Computed values

Compound & Symmetry & Method & Remark & Elastic-constant Debye temperature T_D [K] \\
\hline
BaSrZrSnO6 & Pmmm & rigid-ion Morse (force field) & - & 534.9 \\
ZnMgGeO4 & Imma, No. 74 & rigid-ion Morse (force field) & - & 625.8 \\
Al2AsP & P4/mmm, No. 123 & PET-OMat-S (machine-learned potential) & - & 444.2 \\
WSnO5 & Pmc2_1, No. 26 & MACE-MPA-0 (machine-learned potential) & doubtful & 455.3 \\
PbSn3Se4 & Pm-3m, No. 221 & PET-OMAD-S (machine-learned potential) & - & 199.2 \\
zinc-blende SiGe & F-43m & PET-OMat-S (machine-learned potential) & - & 438.8 \\
AgMg & R-3m, No. 166 & DFT (PBEsol) & - & 240.8 \\
W2CSi & P-6m2 & r2SCAN meta-GGA & - & 520.3 \\
Ca3Ag3AsP2 & P-62m & PET-MAD-S 1.6 (machine-learned potential) & - & 340.9 \\
Zn2Hg3Te5 & Imm2, No. 44 & Stillinger-Weber (force field) & - & 161.6 \\
AlIn4Sb5 & Cm, No. 8 & DFT (PBEsol) & - & 207.0 \\
Ga2AsN & P-4m2, No. 115 & DFT (PBEsol) & - & 383.5 \\
TeSe & C2, No. 5 & rVV10 & - & 173.2 \\
PdBaLiH3 & P6_3/mmc, No. 194 & DFT (PBEsol) & - & 273.9 \\
CdHgZn2S4 & P3m1 & DFT (PBE) & - & 242.4 \\
VHf3O8 & C2/m, No. 12 & SevenNet-l3i5 (machine-learned potential) & - & 471.6 \\